Calculated properties

Within HISS, fluorine substituting for oxygen in amorphous InGaZnO4 (O site with bonds of 1.85 Å to Ga, 2.05 Å to Zn, and 2.16 and 2.55 Å to In before substitution) (remark: a learned potential made the glass; not checked against measurements; one site in one model) is found to have a reaction energy of filling the O vacancy (negative if favourable) (from ½F2, charge 0 when empty and +1 when filled, Fermi level at the conduction band minimum) of -4.79 eV and a reaction energy of filling the O vacancy (negative if favourable) (from ½F2, charge +2 when empty and +1 when filled, Fermi level at the conduction band minimum) of -5.55 eV.